DFT results

- VNb$_{2}$Ba$_{3}$O$_{9}$ (space group P$\bar{3}$m1): r²SCAN+U and HSE06 strongest infrared line 252 cm-1, strongest infrared line's intensity 5605 km/mol, total infrared intensity 19195 km/mol, highest polar longitudinal frequency 755 cm-1
- ThB$_{2}$O$_{5}$ (space group C2/c), mobile holes (h⁺): r²SCAN + SOC Seebeck coefficient at 600 K (doping 1e+18 per cm³) 771 μV/K, Seebeck coefficient at 600 K (doping 1e+19 per cm³) 573 μV/K, Seebeck coefficient at 600 K (doping 1e+20 per cm³) 375 μV/K, Seebeck coefficient at 600 K (doping 1e+21 per cm³) 180 μV/K
- WYO$_{4}$ (space group C2): r²SCAN+U and HSE06 strongest infrared line 542 cm-1, strongest infrared line's intensity 906 km/mol, total infrared intensity 6230 km/mol, highest polar longitudinal frequency 857 cm-1
- BiOSe (space group I4/mmm), CB electrons: HSE06 + SOC Seebeck coefficient at 600 K (doping 1e+18 per cm³) -552 μV/K, Seebeck coefficient at 600 K (doping 1e+19 per cm³) -356 μV/K, Seebeck coefficient at 600 K (doping 1e+20 per cm³) -175 μV/K, Seebeck coefficient at 600 K (doping 1e+21 per cm³) -50 μV/K
- RhLaGe$_{2}$ (space group Cmcm): r²SCAN resistivity at 300 K 31.0 μΩ cm
- LiP (lithium monophosphide) (space group P2$_{1}$/c): r²SCAN calculated least direct gap 1.36 eV
- TiMgTeO$_{6}$ (space group P$\bar{3}$1c): r²SCAN rms displacement at 298 K (O, c) 0.076 Å, rms displacement at 298 K (O, perpendicular to c) 0.074 Å
- PtCa$_{2}$N$_{2}$ (space group I4/mmm): r²SCAN volume 16.1 Å³ per atom